DFT results

[DFT (PBEsol)] ZrLiAg (space group P4/nmm, No. 129): volume per atom = 18.1 Å3/atom
[r2SCAN meta-GGA] Mn2GeSe4 (space group I-42m, No. 121) (remark: doubtful: it relaxed to a cell whose proportions differ from the given one's by over 8%): B0 = 31 GPa
[r2SCAN+D3(BJ)] K2HfTeO6 (space group Fm-3m, No. 225): electron effective mass = 0.43 m_e
[HSE06 hybrid DFT] CuGePS (space group R3m, No. 160) (remark: without LO-TO splitting): highest optical phonon frequency at Γ = 426 cm-1
[vdW-DF3-opt2] WPtNi2 (space group I-4m2): DOS near EF (about ±0.2 eV) = 0.676 states/eV per atom, average electron speed at the Fermi level = 3.111 10⁵ m/s
[r2SCAN+D3(BJ)] InGa3Te3S (space group P3m1, No. 156): lowest Γ-point phonon frequency excluding acoustic modes (imaginary reported as negative) = 17.35 cm-1
[r2SCAN meta-GGA] TaWNb4 (space group Cmmm, No. 65): B0 = 197 GPa
[PET-OMAD-S (machine-learned potential)] Y2RhGe (space group Amm2): lowest Γ-point phonon frequency excluding acoustic modes (imaginary reported as negative) = 103.1 cm-1
[HSE06 hybrid DFT] Au2Al2Se3Te (space group C2, No. 5), pressure: 6 GPa: calculated Eg^dir = 2.219 eV
[HSE12s] CaRhAl4Si2 (space group P4/mmm, No. 123), lattice fixed to that of SrRhAl4Si2: calculated E_gap = 0.00 eV
[vdW-DF2] InGa3P2As2 (space group P3m1, No. 156) (remark: without LO-TO splitting): highest optical phonon frequency at Γ = 320 cm-1
[PET-MAD-S 1.6 (machine-learned potential)] InGa4NAs4 (space group R3m, No. 160) (remark: without LO-TO splitting): highest optical phonon frequency at Γ = 576 cm-1
[HSE06 hybrid DFT] BaOsO3 (space group Pm-3m, No. 221), pressure: 4 GPa (remark: without LO-TO splitting): highest optical phonon frequency at Γ = 613 cm-1
[vdW-DF3-opt2] La4NiPt3Si4 (space group C2, No. 5), pressure: 1.5 GPa: volume per atom = 21.2 Å3/atom
[DFT (PBEsol)] TlAuI2 (space group C2/m), +1% uniaxial strain along [001], other dimensions held: E_strain = 0.245 meV atom⁻¹, uniaxial stress σ (positive in tension) = 0.195 GPa
[HSE06 hybrid DFT] FePdAl2 (space group P4/mmm, No. 123): DOS near EF (about ±0.2 eV) = 0.170 states/eV per atom, average electron speed at the Fermi level = 7.723 10⁵ m/s, Hill shear modulus = 107.4 GPa, modulus of elasticity (Hill average) = 269.9 GPa, C11 = 302.9 GPa, C12 = 145.2 GPa